Computed values

NbRu2Al in P4/mmm by PW91 => calculated band gap 0.0 eV